Simulation summary

V4Os2BeAl (Pm) was studied in r2SCAN, where its net spin moment equals 0.00 μ_B/atom.
Within r2SCAN, Mn3FeGeAs (P4mm) is found to have an E_form of -0.12 eV atom⁻¹.
Within HSE06, KMgI3 (P6_3/m, no. 176) is found to have a computed minimum direct band gap of 4.41 eV.
Rb2LiAlH6 (P-3m1, no. 164) was studied in HSE06, where its computed minimum direct band gap equals 3.71 eV.
Within r²SCANh, CuAlSi2N4 (I-4, no. 82) is found to have a computed electronic band gap of 3.36 eV.
Within r2SCAN, ilmenite-type NiMnO3 (R-3, no. 148) is found to have a net spin moment of 0.20 μ_B/atom. When it is measured, the saturation moment per atom is 0.152 μB (0 K).
Within r2SCAN, EuSn(BO3)2 (R-3, no. 148) is found to have an E_form of -2.59 eV atom⁻¹.
Cs2NiBr6 (Fm-3m, no. 225) was studied in PBE, where its volume per atom equals 36.1 Å³ per atom.
Within r2SCAN, Ba2TiVO6 (P4/mmm, no. 123) is found to have a net spin moment of 0.10 μ_B/atom.
LiYPdSn (F-43m, no. 216) was studied in HSE06, where its computed electronic band gap equals 0.47 eV.
Bi2CoFeO6 (P1) was studied in r²SCAN+U, where its E_form equals -1.38 eV atom⁻¹.
Li2PtS2 (Immm, no. 71) (compare: mixture) was studied in LDA against the same mixture, where its LDA energy relative to the mixture of competing phases equals 127 meV/atom.
Within PBE, quaternary Heusler FeCoRuSi is found to have a volume per atom of 12.1 Å³ per atom.
Within HSE06, Rb2PoI6 (I4/m, no. 87) is found to have a computed electronic band gap of 2.44 eV.
Cs2Pd3Tl4In (R-3m, no. 166) was studied in r2SCAN, where its volume per atom equals 30.5 Å³ per atom.
Mg3Ta6O11 (P-3m1, no. 164) was studied in r2SCAN, where its volume per atom equals 11.8 Å³ per atom.